Calculations on Al1 B2 N3 (P3m1) (+1% uniaxial strain along [11-20], other dimensions held) with r2SCAN yield a mean nearest-neighbour distance of 1.593 Å and a smallest first-neighbour distance of nitrogen of 1.523 Å.
Calculations on Zn2Ga3AlO8 (zinc gallium aluminum oxide) (R-3m) (+3% biaxial strain in the (0001) plane, other dimensions held) with r2SCAN yield a mean nearest-neighbour distance of 1.977 Å, a smallest first-neighbour distance of zinc of 1.980 Å and a longest Zn bond length in the first coordination shell of 2.031 Å.
With r2SCAN, we obtain for RuAl2 intermetallic (I4/mmm) (-2.25% uniaxial strain along [110], other dimensions held) a mean nearest-neighbour distance of 2.542 Å, a smallest first-neighbour distance of ruthenium of 2.542 Å and a longest Ru bond length in the first coordination shell of 3.088 Å.
Calculations on S1 Sn6 Te5 (P-3m1) (on the lattice of Pb6STe5) with r2SCAN yield a mean nearest-neighbour distance of 3.203 Å and an average nearest-neighbor distance at the 6-coordinate Sn site of 3.222 Å.
Calculations on Ca2Rh3As (calcium rhodium arsenide) (R-3m) (+1% biaxial strain in the (0001) plane, other dimensions held) with r2SCAN yield a mean nearest-neighbour distance of 2.682 Å, a smallest first-neighbour distance of rhodium of 2.558 Å and a longest Rh bond length in the first coordination shell of 3.180 Å.
Calculations on CdI2-type SiS2 (P-3m1) (+3.6% shear strain between [11-20] and [0001]) with r2SCAN+rVV10 yield a mean nearest-neighbour distance of 2.301 Å, a smallest first-neighbour distance of sulfur of 2.301 Å and a longest S bond length in the first coordination shell of 2.307 Å.
Calculations on SrMgZrPt2 (I-4m2) (on the lattice of SrMgTiPt2) with r2SCAN yield a mean nearest-neighbour distance of 2.766 Å and an average nearest-neighbor distance at the 4-coordinate Zr site of 2.654 Å.
With r2SCAN+D3(BJ), we obtain for In1 S3 Sb1 (Pmn2_1) (on the lattice of BiSbS3) (remark: doubtful: a control may not isolate what it is meant to, or may not be quite as described) a mean nearest-neighbour distance of 2.503 Å and an average In-site bond length (first coordination sphere) of 2.876 Å.
With r2SCAN, we obtain for Cs2CaS2 (cesium calcium sulfide) (Ibam) (on the lattice of Cs2CaSe2) a mean nearest-neighbour distance of 3.118 Å and an average nearest-neighbor distance at the 2-coordinate S site of 2.758 Å.
Calculations on V5Ru intermetallic (Cmmm) (+1.5% biaxial strain in the (100) plane, other dimensions held) with r2SCAN yield a mean nearest-neighbour distance of 2.584 Å, a smallest first-neighbour distance of vanadium of 2.582 Å and a longest V bond length in the first coordination shell of 3.058 Å.
Calculations on CdSnTe2 (cadmium tin telluride) (R-3m) (on the lattice of MgSnTe2) with r2SCAN yield a mean nearest-neighbour distance of 3.070 Å and an average nearest-neighbor distance at the 6-coordinate Cd site of 3.045 Å.
With r2SCAN, we obtain for C1 Lu8 Si5 (I-4) (on the lattice of Sc8Si5C) a mean nearest-neighbour distance of 2.572 Å and an average Lu-site bond length (first coordination sphere) of 2.894 Å.